Simulation summary

| Crystal | Space group | Case | Functional | Remark | Result | experimental value |
|---|---|---|---|---|---|---|
| MgAl₂HfO₆ | #123 | - | DFT-PBE | - | directional harmonic mean hole mass ⟨1/mh*⟩⁻¹ 0.956 m0; GH 114.3 GPa; Hill Young's modulus EH 288.0 GPa; C11 385.9 GPa; C12 108.0 GPa | - |
| ordered Cd₀.₅Zn₀.₅Te | #115 | - | DFT-r2SCAN | - | directional harmonic mean hole mass ⟨1/mh*⟩⁻¹ 0.222 m0 | - |
| ordered Cd₀.₅Zn₀.₅S₀.₅Se₀.₅ | #25 | - | DFT-PBEsol | - | directional harmonic mean hole mass ⟨1/mh*⟩⁻¹ 0.235 m0 | - |
| GeZr₂O₆ | #21 | - | PBE+U | doubtful | directional harmonic mean hole mass ⟨1/mh*⟩⁻¹ 3.140 m0 | - |
| Y₂GeSiO₇ | #8 | - | DFT-PBEsol | doubtful | directional harmonic mean hole mass ⟨1/mh*⟩⁻¹ 2.988 m0 | - |
| ordered Sn₀.₅Ge₀.₅S | #9 | - | rev-vdW-DF2 | - | directional harmonic mean hole mass ⟨1/mh*⟩⁻¹ 0.424 m0; energy relative to the Pmn21 ordering -5.230 meV per atom | - |
| ordered Tl₃Ta₀.₅Nb₀.₅O₄ | #38 | - | RPBE | - | directional harmonic mean hole mass ⟨1/mh*⟩⁻¹ 0.777 m0 | - |
| Sn₂CO₆ | #5 | - | DFT (LDA) | doubtful | directional harmonic mean hole mass ⟨1/mh*⟩⁻¹ 4.126 m0 | - |
| KCaCO3F | P-6m2 | +1% biaxial strain in the (0001) plane | revTPSS | doubtful | directional harmonic mean hole mass ⟨1/mh*⟩⁻¹ 1.532 m0 | - |
| Mg3CdZn2O6 | P3m1 | - | DFT-r2SCAN | - | directional harmonic mean hole mass ⟨1/mh*⟩⁻¹ 0.999 m0 | - |
| Ge₂SiN₄ | #74 | +1.8% [001]/[100] shear strain | DFT (LDA) | doubtful | directional harmonic mean hole mass ⟨1/mh*⟩⁻¹ 0.912 m0 | - |
| ordered Ga₀.₅Al₀.₅As | #8 | under biaxial strain of +2% in the (001) plane | DFT-PBEsol | - | directional harmonic mean hole mass ⟨1/mh*⟩⁻¹ 0.157 m0; strain energy per atom 7.078 meV per atom; mean in-plane stress σ∥ (positive = tensile) 2.429 GPa | - |
| BaYbMg4Bi4 | C2/m | - | DFT-PBEsol | 4f levels left out | directional harmonic mean hole mass ⟨1/mh*⟩⁻¹ 0.072 m0 | - |
| ordered Hf₀.₅Ti₀.₅O₂ | #11 | - | DFT-PBE | - | directional harmonic mean hole mass ⟨1/mh*⟩⁻¹ 1.723 m0 | - |
| zinc-blende ZnS | F-43m | -0.8% uniaxial strain along [001] | DFT-PBE | - | directional harmonic mean hole mass ⟨1/mh*⟩⁻¹ 0.365 m0; strain energy per atom 0.249 meV per atom; uniaxial stress (+ tensile, − compressive) -0.444 GPa | unstrained ZnS (zincblende, F-43m): hole mass 0.59 m_e (300 K) |
| InAlO₃ | #155 | - | DFT-PBEsol | doubtful | directional harmonic mean hole mass ⟨1/mh*⟩⁻¹ 1.732 m0 | - |
| ordered ScIn₀.₅Ga₀.₅O₃ | #164 | - | MS2 | - | directional harmonic mean hole mass ⟨1/mh*⟩⁻¹ 0.760 m0 | - |
| ordered LiCl₀.₅I₀.₅ | #38 | in the unit cell of In₂ClI | rev-vdW-DF2 | doubtful | directional harmonic mean hole mass ⟨1/mh*⟩⁻¹ 1.454 m0 | - |
| fluorite-type MgF₂ | - | [110] axis strained uniaxially by -3% | DFT-PBE | doubtful | directional harmonic mean hole mass ⟨1/mh*⟩⁻¹ 2.012 m0 | - |
| ordered Sn₀.₇₅Ge₀.₂₅O₂ | #71 | under biaxial strain of +1.5% in the (100) plane | vdW-DF-C09 | - | directional harmonic mean hole mass ⟨1/mh*⟩⁻¹ 1.427 m0 | - |
| Pb₃ZrSn₂O₉ | #25 | - | r2SCAN+rVV10 | - | directional harmonic mean hole mass ⟨1/mh*⟩⁻¹ 0.749 m0 | - |
| AlGa4BN6 | P3m1 | - | DFT-PBEsol | - | directional harmonic mean hole mass ⟨1/mh*⟩⁻¹ 0.559 m0 | - |
| Hf₃S₅Se | - | isolated sheet | DFT-r2SCAN | - | directional harmonic mean hole mass ⟨1/mh*⟩⁻¹ 0.264 m0 | - |
| cubic Li₃Bi | #225 | [111] axis strained uniaxially by -2.25% | DFT-r2SCAN | - | directional harmonic mean hole mass ⟨1/mh*⟩⁻¹ 0.219 m0; strain energy per atom 2.840 meV per atom; uniaxial stress (+ tensile, − compressive) -2.145 GPa | - |
| ordered GaP₀.₆₂₅As₀.₃₇₅ | #6 | - | DFT (LDA) | - | directional harmonic mean hole mass ⟨1/mh*⟩⁻¹ 0.141 m0 | - |
| CdGa₂GeN₄ | #82 | under biaxial strain of -1.5% in the (001) plane | DFT-PBEsol | doubtful | directional harmonic mean hole mass ⟨1/mh*⟩⁻¹ 0.306 m0 | - |
| MgCl₂ | #136 | +2% biaxial (001) strain at constant perpendicular cell length | DFT-PBEsol | - | directional harmonic mean hole mass ⟨1/mh*⟩⁻¹ 1.670 m0 | - |
| α-cristobalite-like CO2 | P41212 | -1.2% biaxial strain in the (001) plane | DFT-PBEsol | - | directional harmonic mean hole mass ⟨1/mh*⟩⁻¹ 1.397 m0; strain energy per atom 2.679 meV per atom; mean in-plane stress σ∥ (positive = tensile) -4.160 GPa | - |
| Zr2Co2BiSb | R3m | - | DFT-PBEsol | doubtful | directional harmonic mean hole mass ⟨1/mh*⟩⁻¹ 0.972 m0 | - |
| CsLuTi2O6 | Amm2 | at 3 GPa | mBJ | - | directional harmonic mean hole mass ⟨1/mh*⟩⁻¹ 1.721 m0 | - |
| NaAgCuF₄ | #7 | +2.25% [010]/[001] shear strain | DFT (LDA) | doubtful | directional harmonic mean hole mass ⟨1/mh*⟩⁻¹ 5.834 m0; strain energy per atom 0.371 meV per atom | - |
| layered Li₂MnO₃ | #12 | [010] axis strained uniaxially by +1.6% | WC | doubtful | directional harmonic mean hole mass ⟨1/mh*⟩⁻¹ 2.891 m0 | - |